Calculated properties

According to r2SCAN, rhombohedral In6WO12 [R-3, No. 148] (-3.6% uniaxial strain along [0001]) has a mean lateral strain ε_lat of 1.281 %.